Calculated properties

[RPBE on r²SCAN geometries] Rh substituting for Ru in amorphous Ru50Ta50, avg. over sites (remark: the same calculation in r2SCAN missed its lab check; a learned potential made the glass; only 2 sites gave a value; sites were chosen for an easy hop of the host's atom): activation energy of the vacancy hop relative to Ru's own (barrier difference less binding) = -0.09 eV
[DFT (r2SCAN)] Y substituting for Ru in amorphous Ru50Ta50, avg. over sites (remark: this method missed its lab check; a learned potential made the glass; some hops end in hardly any well; only 2 sites gave a value; sites were chosen for an easy hop of the host's atom): activation energy of the vacancy hop relative to Ru's own (barrier difference less binding) = -1.63 eV
[DFT (r2SCAN)] Cu substituting for Ru in amorphous Ru50Ta50, avg. over sites (remark: this method missed its lab check; a learned potential made the glass; only 2 sites gave a value; sites were chosen for an easy hop of the host's atom): activation energy of the vacancy hop relative to Ru's own (barrier difference less binding) = 0.10 eV
[RPBE on r²SCAN geometries] Ti substituting for Ru in amorphous Ru80P20, avg. over sites (remark: the same calculation in r2SCAN missed its lab check; a learned potential made the glass; sites were chosen for an easy hop of the host's atom): activation energy of the vacancy hop relative to Ru's own (barrier difference less binding) = -0.76 eV
[PBEsol on r²SCAN geometries] Rh on Ru's site in amorphous Ru80P20, mean over sites (remark: the same calculation in r2SCAN missed its lab check; a learned potential made the glass; sites were chosen for an easy hop of the host's atom): activation energy of the vacancy hop relative to Ru's own (barrier difference less binding) = -0.18 eV